Computed values

At the TASK level, rhombohedral scandium orthoaluminate [R3c, rhombohedral] shows a calculated energy band gap of 5.9 eV.

According to r²SCAN, tetragonal thallium(I) metaborate [P4$_{1}$, tetragonal] has a shear modulus of 14 GPa and a Young's modulus E of 34 GPa.

According to r²SCAN, rhombohedral Ba6 Nb4 O18 Sn1 [R$\bar{3}$m, rhombohedral] has a largest eigenvalue of κ$_{lat}$ (r2SCAN, phonon BTE, T = 300 K) of 3.38 W/mK.

At the r²SCAN level, Mo5Si2As [I4/mcm] shows a formation energy per atom of -0.2 eV/atom.

At the r²SCAN level, the orthorhombic Cd1 O2 Zn1 (210) surface [Pmc2$_{1}$, orthorhombic] (remark: perhaps lowered by a distortion) shows a surface energy σ of 1.0 J/m².

At the r²SCAN level, orthorhombic Ag8 Ba1 [Cmcm, orthorhombic] shows a shear modulus of 19 GPa and a Young's modulus E of 51 GPa.

At the r²SCAN level, rhombohedral Ir1 La2 Te1 [R$\bar{3}$m, rhombohedral] shows a crystal density of 8.17 g/cm³, an E$_{compound}$ − E$_{competing}$ phases of 19 meV atom⁻¹, a cohesive energy of 5.64 eV/atom and a DOS at E$_{F}$ of 0.65 per eV per atom.

According to phonons alone in r2SCAN, at 300 K, Tl4PbBi3 [P3m1] has an electron λ$_{mfp}$ (300 K, r2SCAN) of 2.2 nm.